{"formula": "N-decorated interface (2.8 N/nm²) between two (110)-oriented C11b MoSi₂ crystals", "case": "listed from the bottom up, close-packed rows parallel", "xc": "r²SCAN", "remark": "this method missed its lab check; an idealized interface", "W_sep at the weakest cut [J m-2]": 2.68}
{"formula": "Σ7 (21-30)[0001] symmetric tilt grain boundary in hcp Re", "xc": "RPBE", "remark": "not checked against measurements; the work of separation may be too high; may not be converged; the cut leaves faces that lie above the crystal's plain ones", "separation energy [J m-2]": 4.75}
{"formula": "(426̄3)-twin boundary in WC-prototype MoP", "xc": "RPBE", "remark": "not checked against measurements", "separation energy [J m-2]": 2.39}
{"formula": "the Σ31 (7-32)[11-2] symmetric tilt grain boundary in fcc Cu", "xc": "RPBE", "remark": "not checked against measurements; a lower structure may exist; may depend on the cell's size", "separation energy [J m-2]": 2.08}
{"formula": "6.9 N/nm² at the interface of two hcp Ru(101̄0) crystals", "case": "listed from the bottom up, close-packed rows parallel", "xc": "r²SCAN", "remark": "this method missed its lab check; an idealized interface; it has moments that may be an artifact", "W_sep at the weakest cut [J m-2]": 3.80}
{"formula": "Sigma 3 (551̄)/(117)[11̄0] asymmetrical tilt GB in HfN with the NaCl structure", "xc": "GGA-PBEsol", "remark": "not checked against measurements; the cut leaves faces that lie above the crystal's plain ones", "separation energy [J m-2]": 3.93}
{"formula": "the bcc Mo(110) / 44.3 O atoms per nm² / bcc W(110) junction", "case": "listed from the bottom up, strained by up to 0.3%, close-packed rows parallel", "xc": "r²SCAN", "remark": "this method missed its lab check; an idealized interface; the parted faces rebuild; a lower structure may exist", "W_sep at the weakest cut [J m-2]": 0.74}
{"formula": "the Σ73 (661)[1-10] symmetric tilt grain boundary in fcc Al", "xc": "RPBE", "remark": "not checked against measurements", "separation energy [J m-2]": 1.44}
{"formula": "Σ3 [11̄0] symmetric tilt GB with (112) boundary plane in fcc Ir", "xc": "GGA-PBEsol", "remark": "not checked against measurements", "separation energy [J m-2]": 5.26}
{"formula": "(101̄1)[12̄10] symmetric tilt grain boundary in hcp Ti", "xc": "r²SCAN", "remark": "not checked against measurements; r2SCAN puts another bulk phase lower", "separation energy [J m-2]": 3.79}
{"formula": "the Σ3 (771)/(113)[1-10] asymmetric tilt grain boundary in diamond-cubic Si", "xc": "HSE", "remark": "not checked against measurements; may not be converged", "separation energy [J m-2]": 2.90}
{"formula": "asymmetric Σ3 [11̄0] tilt boundary with (441) and (225) boundary planes in NiAl with the CsCl structure", "xc": "r²SCAN", "remark": "not checked against measurements; a lower structure may exist; the cut leaves faces that lie above the crystal's plain ones", "separation energy [J m-2]": 3.70}